First-principles data

Task: estimate the PBEsol result for a NiAs-type titanium monoantimonide(10$\bar{1}$0) slab.
Answer: electron work function 4.51 eV

Q: What does r2SCAN+rVV10 give for the (112) surface of BaCuSb2 in P4/nmm?
A: The electron work function is 3.75 eV.

Q: What does r2SCAN give for a ScAlGe(130) slab in Cmcm?
A: The electron work function is 4.15 eV.

Q: What does RPBE give for the (100) surface of ZrNi4Zn in F-43m (no spin)?
A: The electron work function is 4.46 eV.